formula & system & functional & remark & result \\
\hline
bare (0001) face of ruthenium & reaction Mn(EtCp)2 → C14H17Mn* + H* (by C-H scission; Mn(EtCp)2 = bis(ethylcyclopentadienyl)manganese), 1.01 nm² cell, gas at 10 Pa & transition-state theory on optB88-vdW//r²SCAN+rVV10 & r2SCAN+rVV10 missed its lab check on sticking probabilities; crowded by its periodic images; the adsorbed molecule has a nearly broken bond & Arrhenius activation energy of the reaction from the adsorbed state (250 °C) 0.23 eV; log10 of the rate constant of the reaction from the adsorbed state in s⁻¹ (250 °C) 10.8 \\
clean (100)-oriented TiN surface & reaction [C6H6N]* + MoOCl4 → Cl* + [C6H6N]MoOCl3 at a full inhibitor layer of aniline (bound by aniline → C6H6N* + ½ H2; 4.5 per nm²), 1.78 nm² cell, gas at 10 Pa & transition-state theory on r²SCAN+rVV10 & not checked against measurements; each molecule is taken to wait as the bound ion; from a constrained structure, not a true saddle; its electronic state is in doubt; other bonds change too; the adsorbed precursor is ionized, so this holds only at about one per cell; the top may be a constrained point on the way into the layer; with estimated vibrations & Arrhenius activation energy of the reaction from the adsorbed state (400 °C) 1.02 eV; log10 of the prefactor of the reaction from the adsorbed state in s⁻¹ (400 °C) 12.2; log10 of the rate constant of the reaction from the adsorbed state in s⁻¹ (400 °C) 4.5 \\
amorphous Al2O3 with 7.2 OH per nm², carrying the product of O-H* + MoCp2H2 → O-MoH2(C5H5)* + CpH & reaction MoH2(C5H5)* + H2 → MoH3* + CpH, 1.11 nm² cell, gas at 10 Pa & transition-state theory on optB88-vdW//r²SCAN+rVV10 & not checked against measurements; a lower path may exist; a spin crossing wasn't calculated; one patch of a glass that a learned potential made; the slab has a lower form & Arrhenius activation energy of the reaction from the adsorbed state (250 °C) 1.38 eV; log10 of the rate constant of the reaction from the adsorbed state in s⁻¹ (250 °C) -3.4; log10 of the reverse rate constant in s⁻¹ (250 °C) 6.2; log10 of the forward rate per site in s⁻¹, ignoring the reverse reaction (250 °C) -10.6 \\
amorphous WO3 with 4.1 OH per nm² (a model of tungsten's native oxide) & reaction C4H10O3P* + H2 → BuPO3H2 + H* at a full inhibitor layer of butylphosphonic acid (bound by BuPO3H2 + OH* → PC4H10O3* + H2O; 1.4 per nm²), 1.46 nm² cell, gas at 10 Pa & transition-state theory on r²SCAN+rVV10 & this method missed its lab check on layers' densities and losses; a lower path may exist; one patch of a glass that a learned potential made & Arrhenius activation energy of the reaction from the adsorbed state (250 °C) 2.18 eV; log10 of the prefactor of the reaction from the adsorbed state in s⁻¹ (250 °C) 10.5; log10 of the rate constant of the reaction from the adsorbed state in s⁻¹ (250 °C) -10.5; log10 of the reverse rate constant in s⁻¹ (250 °C) 5.9; log10 of the reaction probability per collision (250 °C) -23.8 \\
a-SiO2 (4.1 OH/nm²) & reaction O-H* + Ru(EtCp)2 → O-Ru(EtCp)* + EtCpH (Ru(EtCp)2 = bis(ethylcyclopentadienyl)ruthenium) at a full inhibitor layer of (dimethylamino)dimethyl(3,3,3-trifluoropropyl)silane (bound by SiMe2(C2H4CF3)(NMe2) + H* → SiC5H10F3* + C2H7N; 2.1 per nm²), less one molecule per cell,, 1.45 nm² cell, gas at 10 Pa & transition-state theory on rev-vdW-DF2//r²SCAN+rVV10 & not checked against measurements; from a constrained structure, not a true saddle; one patch of a glass that a learned potential made; the slab has a lower form; with estimated vibrations & Arrhenius activation energy of the reaction from the adsorbed state (250 °C) 2.52 eV; log10 of the rate constant of the reaction from the adsorbed state in s⁻¹ (250 °C) -13.2; log10 of the reverse rate constant in s⁻¹ (250 °C) 2.6; log10 of the reaction probability per collision (250 °C) -22.5 \\
bare C54 TiSi2(001) surface & reaction Hf(NMe2)4 → C8H23HfN4* + H* (by C-H scission; Hf(NMe2)4 = tetrakis(dimethylamido)hafnium) at a full inhibitor layer of acetic acid (bound by AcOH → C2H3O2* + H*; 3.2 per nm²), less one molecule per cell,, 1.57 nm² cell, gas at 10 Pa & transition-state theory on r²SCAN+rVV10 & not checked against measurements; the slab has a lower form; with estimated vibrations & Arrhenius activation energy of the reaction from the adsorbed state (250 °C) 1.59 eV; log10 of the rate constant of the reaction from the adsorbed state in s⁻¹ (250 °C) -2.3; log10 of the reverse rate constant in s⁻¹ (250 °C) 12.2; log10 of the reaction probability per collision (250 °C) -4.6 \\
bare (110) face of tungsten & reaction HfCp(NMe2)3 → C11H22HfN3* + H* (by C-H scission; HfCp(NMe2)3 = (cyclopentadienyl)tris(dimethylamido)hafnium) at a full inhibitor layer of (dimethylamino)dimethyl(octyl)silane (bound by SiMe2(nOct)(NMe2) → SiC11H26N* + CH3*; 1.3 per nm²), less one molecule per cell,, 1.48 nm² cell, gas at 10 Pa & transition-state theory on optB88-vdW//r²SCAN+rVV10 & not checked against measurements; the inhibitors move aside, over an unknown barrier; with estimated vibrations & Arrhenius activation energy of the reaction from the adsorbed state (250 °C) 0.75 eV; log10 of the rate constant of the reaction from the adsorbed state in s⁻¹ (250 °C) 5.9; log10 of the reverse rate constant in s⁻¹ (250 °C) 1.7; log10 of the reaction probability per collision (250 °C) -0.1 \\
amorphous MoO3 slab with a surface OH density of 4.1 per nm², modeling the native oxide on molybdenum & reaction Ru(EtCp)2 → C14H17Ru* + H* (by C-H scission; Ru(EtCp)2 = bis(ethylcyclopentadienyl)ruthenium) at a full inhibitor layer of bis(dimethylamino)dimethylsilane (bound by SiMe2(NMe2)2 + H* → SiC4H12N* + C2H7N; 2.0 per nm²), less one molecule per cell,, 1.46 nm² cell, gas at 10 Pa & transition-state theory on optB88-vdW//r²SCAN+rVV10 & not checked against measurements; from a constrained structure, not a true saddle; one patch of a glass that a learned potential made; the adsorbed precursor is ionized, so this holds only at about one per cell; with estimated vibrations & Arrhenius activation energy of the reaction from the adsorbed state (250 °C) 1.42 eV; log10 of the rate constant of the reaction from the adsorbed state in s⁻¹ (250 °C) -0.1; log10 of the forward rate per site in s⁻¹, ignoring the reverse reaction (250 °C) -2.7 \\
bare Cu(111) & reaction Ru(EtCp)(NC4H4) → C11H12NRu* + H* (by C-H scission; Ru(EtCp)(NC4H4) = (ethylcyclopentadienyl)(pyrrolyl)ruthenium) at a full inhibitor layer of aniline (bound by aniline → C6H6N* + ½ H2; 5.4 per nm²), less one molecule per cell,, 1.48 nm² cell, gas at 10 Pa & transition-state theory on optB88-vdW//r²SCAN+rVV10 & not checked against measurements; the top may be a constrained point on the way into the layer; with estimated vibrations & Arrhenius activation energy of the reaction from the adsorbed state (250 °C) 2.28 eV; log10 of the rate constant of the reaction from the adsorbed state in s⁻¹ (250 °C) -8.3; log10 of the reverse rate constant in s⁻¹ (250 °C) 8.0; log10 of the reaction probability per collision (250 °C) -19.9 \\
amorphous HfO2 at an OH density of 6.7 per nm² with adsorbed Ru(chd)(CO)2*, formed by loss of CO from Ru(chd)(CO)3 & reaction Ru(chd)(CO)2* + H2 → Ru(chd)(CO)2(H2) (which leaves the surface), 1.19 nm² cell, gas at 10 Pa & transition-state theory on r²SCAN+rVV10 & not checked against measurements; one patch of a glass that a learned potential made & Arrhenius activation energy of the reaction from the adsorbed state (250 °C) 0.53 eV; log10 of the prefactor of the reaction from the adsorbed state in s⁻¹ (250 °C) 12.2; log10 of the rate constant of the reaction from the adsorbed state in s⁻¹ (250 °C) 7.1; log10 of the reverse rate constant in s⁻¹ (250 °C) 9.5; Arrhenius activation energy of desorption of the gaseous product (250 °C) 0.81 eV; log10 of the prefactor of desorption of the gaseous product in s⁻¹ (250 °C) 17.7 \\
hydroxylated rutile SnO2(110) (4.7 terminal and 4.7 bridging OH per nm²) & reaction Mo(CO)6 → Mo(CO)5* + CO, 1.29 nm² cell, gas at 10 Pa & transition-state theory on HSE06-D3(BJ)//r²SCAN+rVV10 & r2SCAN+rVV10 missed its lab check on sticking probabilities; sensitive to the slab's thickness & Arrhenius activation energy of the reaction from the adsorbed state (250 °C) 1.29 eV; log10 of the rate constant of the reaction from the adsorbed state in s⁻¹ (250 °C) 0.7; log10 of the reverse rate constant in s⁻¹ (250 °C) 8.3; log10 of the reaction probability per collision (250 °C) -12.1 \\
bare Co(0001) & reaction Si(nPr)(OMe)3 → C6H15O3Si* + H* (by C-H scission; Si(nPr)(OMe)3 = trimethoxy(propyl)silane), 1.47 nm² cell, gas at 10 Pa & transition-state theory on optB88-vdW//r²SCAN+rVV10 & r2SCAN+rVV10 missed its lab check on sticking probabilities & Arrhenius activation energy of the reaction from the adsorbed state (250 °C) 0.77 eV; log10 of the rate constant of the reaction from the adsorbed state in s⁻¹ (250 °C) 5.2; log10 of the reverse rate constant in s⁻¹ (250 °C) 6.3; log10 of the reaction probability per collision (250 °C) -2.5 \\
amorphous Ta2O5 with 4.7 OH per nm² & reaction C2H5O* + H2O → EtOH + OH* at a full inhibitor layer of ethanol (bound by EtOH + OH* → C2H5O* + H2O; 4.7 per nm²), 1.27 nm² cell, gas at 10 Pa & transition-state theory on ωB97M-V//r²SCAN+rVV10 & r2SCAN+rVV10 missed its lab check on layers' densities and losses; one patch of a glass that a learned potential made; the slab has a lower form & Arrhenius activation energy of the reaction from the adsorbed state (250 °C) 0.62 eV; log10 of the rate constant of the reaction from the adsorbed state in s⁻¹ (250 °C) 6.6; log10 of the reverse rate constant in s⁻¹ (250 °C) 9.9; Arrhenius activation energy of desorption of the gaseous product (250 °C) 0.60 eV; log10 of the rate constant of desorption of the gaseous product in s⁻¹ (250 °C) 11.9; log10 of the reaction probability per collision (250 °C) -4.5 \\
bare cubic-phase TaN(100) with a distortion & reaction Hf(NMe2)4 → C8H23HfN4* + H* (by C-H scission, on the surface's metal atoms; Hf(NMe2)4 = tetrakis(dimethylamido)hafnium) at a full inhibitor layer of ethanol (bound by EtOH → C2H5O* + ½ H2; 7.8 per nm²), less one molecule per cell,, 1.54 nm² cell, gas at 10 Pa & transition-state theory on r²SCAN+rVV10 & not checked against measurements; its electronic state is in doubt; the ideal slab's distortion is peculiar to this cell; with estimated vibrations & Arrhenius activation energy of the reaction from the adsorbed state (250 °C) 2.34 eV; log10 of the prefactor of the reaction from the adsorbed state in s⁻¹ (250 °C) 6.6; log10 of the rate constant of the reaction from the adsorbed state in s⁻¹ (250 °C) -15.9 \\
model Ru native oxide: disordered RuO2 overlayer on Ru(0001), 3.8 OH per nm² & reaction MoCl5 → MoCl4* + Cl* at a full inhibitor layer of 3-hexyne (bound by hexyne → C6H10*; 0.6 per nm²), 1.57 nm² cell, gas at 10 Pa & transition-state theory on optB88-vdW//r²SCAN+rVV10 & not checked against measurements; from a constrained structure, not a true saddle; its electronic state is in doubt; one patch of a glass that a learned potential made; with estimated vibrations & Arrhenius activation energy of the reaction from the adsorbed state (400 °C) 0.14 eV; log10 of the rate constant of the reaction from the adsorbed state in s⁻¹ (400 °C) 12.1; log10 of the reverse rate constant in s⁻¹ (400 °C) 12.1; log10 of the forward rate per site in s⁻¹, ignoring the reverse reaction (400 °C) 4.1 \\